At the r2SCAN+U level, Y2FeCrO6 (P21/c) shows a vibrational Helmholtz energy A_vib at 50 K of 65 meV/atom, a vibrational Helmholtz energy A_vib at 100 K of 64 meV/atom, a vibrational Helmholtz energy A_vib at 200 K of 57 meV/atom, a vibrational Helmholtz energy A_vib at 298 K of 41 meV/atom, a vibrational Helmholtz energy A_vib at 600 K of -41 meV/atom and a vibrational Helmholtz energy A_vib at 1000 K of -206 meV/atom.